[PBE] Tb3Ni5Ga in Imma, orthorhombic (remark: 4f levels left out): calculated lowest unoccupied minus highest occupied band energy on the Brillouin-zone sampling grid (can exceed the band gap, 0 if smaller than 0.1 eV) = 0.00 eV
[PBEsol] Ni2AuInSb in P3m1, on the lattice of Ni2CuInSb: mean nearest-neighbour (NN) spacing = 2.518 Å, mean bond length between the Au site and its 11 nearest neighbours = 2.775 Å